First-principles data

hexagonal Fe3Sn, FM state / PBE / near-Fermi-level density of states (DOS, window half-width ≈ 0.2 eV): 0.629 states/eV per atom / spin polarization around the Fermi energy: -3.69 % / largest single-site spin moment (m_max): 2.344 μB [experiment: Fe3Sn (D0_19, P63/mmc): ordered moment 2.27 μB (for Fe, 77 K)]
tetragonal NiAu2O4 (I4_1/a), (001) biaxial strain, ε = +1% / PBE / atomic volume: 12 A^3/atom
monoclinic Cu4Al3 (C2/m), (001) biaxial strain, ε = -2% / r2SCAN / unit-cell edge length a: 8.319 Å / b: 2.684 Å / c lattice constant: 7.909 Å / crystallographic density Dx: 6.322 g/cm^3 / average nearest-neighbour interatomic distance: 2.503 Å / shortest Cu–neighbor distance in the first coordination shell: 2.466 Å [experiment: unstrained Cu4Al3 (ζ): density 5.6 g/cm³]
orthorhombic CaFeOS (Cmc2_1) / PBE / formation enthalpy: -1.6 eV/atom